formula  symmetry  functional  field gradient Vzz (Ca) [×10²¹ V/m²]  field gradient's asymmetry (Ca)  quadrupole coupling size (Ca) [MHz]  highest NQR line (Ca) [MHz]  field gradient Vzz (As) [×10²¹ V/m²]  field gradient's asymmetry (As)
K2Ca2AsP  P4mm  r2SCAN+rVV10  2.09  0.39  2.06  0.435  3.49  0.00